crystal; symmetry; method; total magnetic moment per atom [μB per atom]
RbBeAmF6; P21/m; r2SCAN; 0.00
CuO4S; P-42c; r2SCAN+U; 0.00